Simulation summary

With BEEF-vdW, we obtain for stannite-type Cu2CdSnTe4 (+1.6% strain applied along the [001] axis) a theoretical band gap of 0.00 eV.
With SG4, we obtain for GaAlAsSb (Pmm2) (-2.4% biaxial strain in the (001) plane) a volume of 25.0 Å³ per atom.
Calculations on ZrAuZn (P63/mmc) with r²SCAN-L yield a volume of 17.8 Å³ per atom.
With PET-OMat-S (machine-learned potential), we obtain for monoclinic V2Pd8NiRu (C2/m, monoclinic) a lowest optical phonon at the zone centre (negative if imaginary) of -67.58 cm⁻¹.
Calculations on Mg2Cd2SSe2Te (Amm2) with HSE yield a theoretical smallest direct gap of 1.960 eV.
Calculations on Al2Tl2TeSe3 (P3m1) with MACE-MPA-0 (machine-learned potential) (remark: without LO-TO splitting) yield a highest zone-center phonon of 307 cm⁻¹.
With GGA-PBEsol, we obtain for orthorhombic PbCd2Te3 (Pmn21, orthorhombic) a volume of 37.0 Å³ per atom.
Calculations on orthorhombic Lu2S2Te (Immm, orthorhombic) with HSE yield a theoretical band gap of 2.49 eV.
With Stillinger-Weber (force field), we obtain for rhombohedral Zn2STe (R3m, rhombohedral) a lowest optical phonon at the zone centre (negative if imaginary) of 49.37 cm⁻¹.
Calculations on tetragonal Hf2Ti2BiSb (I4mm, tetragonal) with PET-OMAD-S (machine-learned potential) yield a volume of 20.2 Å³ per atom.
With GGA-PBEsol, we obtain for trigonal Hf6CO2 (P-31m, trigonal) a phonon-limited resistivity at 300 K of 115.8 μΩ cm.
Calculations on triclinic Ga2Al2Te5Se (P1, triclinic) with LDA yield a volume of 29.5 Å³ per atom.
With PET-MAD-S 1.6 (machine-learned potential), we obtain for cubic ScNi4Au (F-43m, cubic) (uniaxially strained by +3.6% along [111], zero transverse strain) an energy relative to the unstrained cell of 13.21 meV/atom and a uniaxial stress, positive in tension of 8.770 GPa.
With PBEsol on HSE06 bands with spin–orbit coupling, we obtain for tetragonal Al3P2As (I-4m2, tetragonal) an electron mobility at 300 K (mean over directions) of 514.3 cm²/(V s), an electron mobility at 300 K (in the basal plane) of 507.6 cm²/(V s), an electron mobility at 300 K (along c) of 527.7 cm²/(V s), a hole mobility at 300 K (mean over directions) of 150.6 cm²/(V s), a hole mobility at 300 K (in the basal plane) of 159.0 cm²/(V s) and a hole mobility at 300 K (along c) of 133.8 cm²/(V s).
With GGA-PBEsol, we obtain for cubic Cd3Sn (Pm-3m, cubic) a volume of 22.7 Å³ per atom.
Calculations on tetragonal ZrNi2Si2 (I4/mmm, tetragonal) (external pressure of 2.5 GPa) with GGA-PBEsol yield a change in volume of -1.305 %.